Calculated properties

formula	symmetry	case	functional	remark	isotropic part of the ⁴⁷Ti hyperfine tensor [MHz]
rutile TiO2	P42/mnm	Ga on Ti's site next to a vacancy of O, charge 0, spin 1/2, about C1 symmetry, nucleus: Ti with 6 O at 1.84 to 2.06 Å, 2.82 Å from the atom with the most spin	r²SCAN on HSE06 geometries	hardly checked against measurements for such a metal; the defect's images may have set the spin's place; much of the isotropic part may be the PAW potential's error; the orbital term is left out, and may be large; in a test radical the isotropic part was over 25% off the all-electron value	2.07